Calculated properties

| crystal | system | theory | remark | quadrupole coupling C_Q of ¹⁷O [MHz] | field-gradient asymmetry η |
|---|---|---|---|---|---|
| amorphous InGaZnO4 cooled from the melt at 270 K/ps | O atom (bonded to 1 In, 1 Ga and 2 Zn; 3.66 Å from the defect) at an O vacancy (charge 0; the missing O was bonded to 1 In and 2 Zn; nearest metals Zn at 1.4 Å, In at 1.7 Å, Zn at 1.8 Å, In at 3.2 Å and Zn at 3.5 Å) | r²SCAN | such values missed their lab check; a learned potential made the glass; the structure isn't a minimum in HSE06 | -2.88 | 0.50 |